Calculated properties

Sr4TiSnO8 (C2/m, monoclinic) / DFT-r2SCAN (remark: doubtful) / electron effective mass: 2.45 m0
ordered LuTa0.5Nb0.5Se4 (P2, monoclinic) / DFT-r2SCAN / electron effective mass: 1.18 m0
ordered GeS0.25Se0.25Te0.5 (R3m, rhombohedral) / HSE03 / electron effective mass: 0.24 m0
RaPbSO6 (P312, trigonal) / mTASK / electron effective mass: 0.59 m0
RbKO2 (C2/c) / DFT-PBEsol / electron effective mass: 0.96 m0
MgCdHgSe3 (P-4m2) / TASK / electron effective mass: 0.17 m0
CaAgSeBr (R-3m, rhombohedral) / r²SCAN+rVV10 / electron effective mass: 0.35 m0
HfAuIn (F-43m, cubic) / WC / electron effective mass: 0.30 m0
CdMnTe2 (Pmm2, orthorhombic) / DFT-HSE06 (remark: not the ground state) / electron effective mass: 0.11 m0
IrPTe (P213, cubic) / r²SCAN+D3(BJ)-ATM / electron effective mass: 0.63 m0
Ca2CdWO6 (R3) / DFT-HSE06 / electron effective mass: 1.10 m0
Ga6PAs5 (C222, orthorhombic) / DFT (LDA) / electron effective mass: 0.04 m0
Rb2HgGeSe4 (I-42m, tetragonal) / TASK / electron effective mass: 0.55 m0
CuHg2AlSe2S2 (Fmm2) / TM (remark: doubtful: the gap is so narrow that the bands may be inverted) / electron effective mass: 0.06 m0
KIrSe2 (R3m, rhombohedral) / rev-vdW-DF2 / electron effective mass: 0.34 m0
Fr5CuO2S (P4/mmm, tetragonal) / DFT-r2SCAN / electron effective mass: 0.44 m0